DFT-r2SCAN run on Ni3Li5O8 [P-1] finished: formation energy = -1.55 eV/atom
DFT-HSE06 run on MgPbB2O5 [P-1] finished: calculated least direct gap = 3.89 eV
DFT-r2SCAN run on WNiB [Cmcm] finished: energy above competing phases = 105 meV/atom, states at Fermi level = 0.49 per eV per atom
DFT-r2SCAN run on FePdF5 [P21/c] finished: density = 4.78 g/cm³, energy above competing phases = 34 meV/atom, cohesive energy = 3.95 eV/atom